compound  symmetry  case  functional  remark  result
C6 Cr1 Si4 W1  P3m1, No. 156  -  DFT (PBEsol)  -  calculated band gap 0.00 eV
magnesium germanium nitride  R-3m, No. 166  -  DFT (PBEsol)  doubtful: the gap is so narrow that the bands may be inverted  hole mass (harmonic mean over directions) 0.980 m_e
F2 Mn1 Sn2 Te2  P-4m2, No. 115  -  hybrid DFT (HSE06)  -  volume 23.9 Å³/atom
silver zinc fluoride (Ag3Zn2F7)  I4/mmm, No. 139  under an applied pressure of 16 GPa  DFT (PBEsol)  -  volume 11.5 Å³/atom
Co-Pt-Al compound Co4PtAl5  P4/mmm, No. 123  biaxially strained by +1.6% in the (001) plane  DFT (r2SCAN)  -  calculated band gap 0.00 eV
sodium metagallate  R-3m, No. 166  using the AgGaO2 cell parameters  TASK  -  electron effective mass 0.39 m_e
Sc5Cu4Al  P4/mmm  +4.5% uniaxial strain along [100], other dimensions held  DFT (PBEsol)  -  calculated band gap 0.00 eV
nickel thiogallate  C2/m, No. 12  biaxially strained by -4.5% in the (001) plane  rev-vdW-DF2  -  magnetic moment 0.00 μB/atom